Calculated properties

compound  symmetry  case  theory  remark  result  experimental value
rutile VO$_2$  -  (100) face, 13.7 Å film  vdW-DF-cx  -  vacuum work function 5.78 eV  VO2 (P21/c): work function 4.81 eV
rhombohedral CoOs$_5$  R32, No. 155  -  PET-OMat-S (machine-learned potential)  -  formation enthalpy 0.05 eV/atom  -
S  P3221  -  LDA  -  calculated widest band gap in the vicinity of the Fermi level 2.387 eV; calculated highest occupied to lowest unoccupied eigenvalue gap 2.387 eV  S (Fddd): band gap 2.5 eV
sapphire (Al$_2$O$_3$)  -  (0001) face, 6.5 Å film  PBE  doubtful: it includes the strain energy of another functional's geometry  surface energy γ 1.56 J m-2  Al2O3 (R-3c): mean surface energy 1 J/m² (from equilibrium with liquid nickel, sessile drop)
chalcopyrite LiInSe$_2$  -  -  HSE06@PBE  -  calculated lowest direct bandgap 2.482 eV  LiInSe2 (orthorhombic, Pna21): band gap 2.86 eV (direct)
Zr3Ge3N8  R3  neutral Ge vacancy, 28-atom cell  HSE06@PBE  -  calculated widest band gap in the vicinity of the Fermi level 1.910 eV; calculated highest occupied to lowest unoccupied eigenvalue gap 0.821 eV; total spin magnetic moment of the cell 2 μB; largest on-site spin moment 0.180 μB  -
orthorhombic CsPbBr$_3$  -  (010) face, 9.1 Å film  PBEsol  -  surface energy γ 0.18 J m-2  -
trigonal PtS$_2$  P-3m1, No. 164  two-dimensional (2D) nanosheet, 2 layers  LDA  -  ionisation energy 5.70 eV  -
rhombohedral Al$_5$P$_4$As  R3m, No. 160  Ge atom occupying a P lattice site (site 1 of 4), 1 in 12  r2SCAN  -  calculated widest band gap in the vicinity of the Fermi level 1.319 eV; calculated highest occupied to lowest unoccupied eigenvalue gap 0.000 eV  -
WVS₃Te  Pmn2₁  atomically thin sheet, 2 layers  PBE+D3(BJ)  -  density of states within about 0.2 eV of the Fermi energy 0.569 states/eV per atom  -
tetragonal WGe$_2$  I4/mmm, No. 139  (001) face, 16.4 Å film  PBEsol  -  vacuum work function 4.52 eV  -
β-Ge3N4  P63/m  (0001) surface, 7.7 Å film  PBE+D3  -  calculated band gap 0.79 eV  -